DFT results

* TiTaSb in I4/mmm, (001) slab, 21.4 Å film: hybrid DFT (HSE06) workfunction 3.61 eV
* Fe2PtNi4 in Cm, (010) slab, 5.1 Å film: DFT (r2SCAN) workfunction 4.43 eV